Simulation summary

HSE06 hybrid DFT gives Zn3PbTe4 (space group P-43m) a directionally averaged hole effective mass (harmonic mean) of 0.505 m0 and a mixing enthalpy with respect to F-43m ZnTe and F-43m PbTe of 90.46 meV atom⁻¹.

r2SCAN meta-GGA gives LiZn2AlO4 (space group I-42m) a directionally averaged hole effective mass (harmonic mean) of 1.072 m0.

DFT-LDA gives RbLiMgS2 (space group I-4m2) a directionally averaged hole effective mass (harmonic mean) of 1.341 m0.

rSCAN predicts that lithium gallium telluride (space group P-4m2) (remark: doubtful) has a directionally averaged hole effective mass (harmonic mean) of 0.374 m0.

GGA-PBEsol gives HfSnGe2O8 (space group P2/m) a directionally averaged hole effective mass (harmonic mean) of 1.511 m0, a Hill shear modulus of 110.0 GPa, an E_VRH of 282.3 GPa, a Poisson's ratio (Hill) of 0.284 and a polycrystalline longitudinal sound velocity of 7.084 km/s.

r2SCAN meta-GGA predicts that InCdBiBr6 (space group P312) has a directionally averaged hole effective mass (harmonic mean) of 0.693 m0 and a maximum zone-centre vibrational frequency of the computational cell of 152.3 cm⁻¹.

r²SCAN+D4 predicts that Na2LaBiSe4 (space group P2/m) has a directionally averaged hole effective mass (harmonic mean) of 0.502 m0.

r2SCAN meta-GGA predicts that Si3GeSn2 (space group I-4m2) has a directionally averaged hole effective mass (harmonic mean) of 0.118 m0.